First-principles data

* a bilayer of GaSe-type GaInTe2 (Te-Ga-In-Te from the bottom) on GaSe-type GaInTe2 (Te-In-Ga-Te from the bottom) sliding from AbbA BccB to AbbA CaaC stacking, sites lettered from the bottom, anions in capitals: HSE06-D3(BJ) on r²SCAN+rVV10 geometries (remark: not checked against measurements) electrostatic potential step change (top − bottom, in vacuum) 87.7 mV, switchable 2D sheet polarization (half the size of the change in dipole per area normal to the plane) 0.388 pC/m